{"formula": "Mo3Ni", "sg": "Pm-3m", "case": "on the lattice of Fe3Ni", "xc": "PBEsol", "largest local magnetic moment (spin contribution) [Bohr magnetons]": 0.000}
{"formula": "La₂CoSiO₆", "sg": "P4/mmm, tetragonal", "case": "in the unit cell of La₂CoTiO₆", "xc": "PBEsol", "remark": "doubtful", "largest local magnetic moment (spin contribution) [Bohr magnetons]": 1.590}
{"formula": "CuFeF₃", "sg": "P2₁/c, monoclinic", "xc": "r2SCAN", "largest local magnetic moment (spin contribution) [Bohr magnetons]": 3.680}
{"formula": "ilmenite cobalt metastannate", "case": "in the unit cell of MnSnO₃", "xc": "PBEsol+U", "largest local magnetic moment (spin contribution) [Bohr magnetons]": 2.701}
{"formula": "Mn3Al9P", "sg": "P63/mmc", "xc": "PBE", "largest local magnetic moment (spin contribution) [Bohr magnetons]": 0.610}
{"formula": "ilmenite-type MnNiO₃", "sg": "R3̄, rhombohedral", "case": "(0001) plane strained biaxially by +0.8%", "xc": "PBEsol+U", "largest local magnetic moment (spin contribution) [Bohr magnetons]": 2.941, "observed": "unstrained MnNiO3 (R-3): ordered moment = 2.2 μB (for Mn, neutron diffraction)"}
{"formula": "schafarzikite-type NiSb₂O₄", "xc": "r2SCAN", "largest local magnetic moment (spin contribution) [Bohr magnetons]": 1.680}
{"formula": "LaCrTeO₆", "sg": "P3̄1c, trigonal", "xc": "HSE06", "largest local magnetic moment (spin contribution) [Bohr magnetons]": 2.849}
{"formula": "FeNiO₂", "sg": "C2/m, monoclinic", "xc": "LDA", "largest local magnetic moment (spin contribution) [Bohr magnetons]": 3.162}
{"formula": "copper(II) gallate", "sg": "Fd3̄m, cubic", "case": "in the unit cell of MnGa₂O₄", "xc": "PBEsol", "largest local magnetic moment (spin contribution) [Bohr magnetons]": 0.565}
{"formula": "TiBrCl", "sg": "F4̄3m, cubic", "xc": "LDA", "largest local magnetic moment (spin contribution) [Bohr magnetons]": 1.848}
{"formula": "CsCrP₂Te₇", "sg": "C2, monoclinic", "case": "+2% [100] uniaxial strain", "xc": "PW91", "largest local magnetic moment (spin contribution) [Bohr magnetons]": 2.687}